1. W5Ag3 (Immm), (100) surface, 8.3 Å film: r2SCAN meta-GGA computed bandgap 0.00 eV
2. (110) tetragonal Nb8 W1 surface (I4/mmm, #139), 13.8 Å film: r2SCAN meta-GGA computed bandgap 0.00 eV
3. rhombohedral In1 Se1 (R-3m, #166): HSE06+D3 computed bandgap 1.17 eV [measured: In1 Se1 (phase not stated): band gap = 1.2 eV (approximate)]
4. tetragonal Ag2 Al2 Ca1 (P4/nmm, #129): HISS computed bandgap 0.00 eV
5. NbMoAs4 (P2/m): revTPSS computed bandgap 0.00 eV
6. tetragonal La1 Ru1 Sn3 (I4mm, #107): HSE06 hybrid DFT computed bandgap 0.00 eV [measured: La1 Ru1 Sn3 (Pr3Rh4Sn13 type, Pm-3n): band gap = 0 eV (a metal, no gap)]
7. tetragonal Mg5 S1 Te4 (I-4m2, #119): SCAN computed bandgap 2.73 eV
8. (010) orthorhombic Ag2 Ra1 S4 Sn1 surface (I222, #23), 3.6 Å film: HSE06 hybrid DFT computed bandgap 2.98 eV
9. (110) monoclinic Sc3 Te4 surface (C2/m, #12), 3.9 Å film: DFT (PBEsol) computed bandgap 0.00 eV
10. tetragonal La1 Mg8 (I4/mmm, #139): r2SCAN meta-GGA computed bandgap 0.00 eV
11. (101) tetragonal Ga1 Sb2 Ti5 surface (I4/mcm, #140), 9.2 Å film: DFT (PBEsol) computed bandgap 0.00 eV
12. (001) orthorhombic O2 Pb1 surface (Pnma, #62), 11.3 Å film: BEEF-vdW computed bandgap 0.22 eV [measured: bulk O2 Pb1 (β, P42/mnm): optical gap = 1.7 eV]
13. Ba3 Ge4 Zn2, thin (110)-oriented layer, about 8 Å thick (on the ordered crystal's own axes), with Hg for the outermost Zn: HSE06 hybrid DFT computed bandgap 0.00 eV
14. (110) tetragonal Bi1 Sn4 Te5 surface (I4/m, #87), 7.0 Å film: r2SCAN meta-GGA computed bandgap 0.00 eV
15. Au1 Pd1 Sb2, thin (10-10)-oriented layer, about 15 Å thick, with Bi for the outermost Sb: HSE06 hybrid DFT computed bandgap 0.00 eV
16. (10-10) trigonal Ba2 Mg1 Sn6 surface (P-3m1, #164), 6.0 Å film: HISS computed bandgap 0.00 eV
17. monoclinic S8 Sn3 Ta1 (C2/m, #12): optPBE-vdW computed bandgap 0.00 eV
18. (10-10) hexagonal Pd1 Sn1 surface (P6_3/mmc, #194), 7.1 Å film: r2SCAN meta-GGA computed bandgap 0.00 eV [measured: bulk Pd1 Sn1 (B31, Pnma): band gap = 0 eV (a metal, no gap)]
19. (110) cubic Au1 In1 Pd1 Y1 surface (F-43m, #216), 9.6 Å film: HSE06 hybrid DFT computed bandgap 0.00 eV
20. trigonal Bi2 Hf3 P2 Zr1 (P3m1, #156): HSEsol computed bandgap 0.00 eV
21. (110) tetragonal Al1 Zn3 surface (P4/mmm, #123), 5.9 Å film: HSE06 hybrid DFT computed bandgap 0.00 eV
22. orthorhombic Cd2 La6 Ru6 Zn1 (Immm, #71): r2SCAN meta-GGA computed bandgap 0.00 eV
23. P4Se3S3 (P21): PBE0-1/3 computed bandgap 4.27 eV
24. LiCrSe2 (R-3m): OFR2 computed bandgap 0.90 eV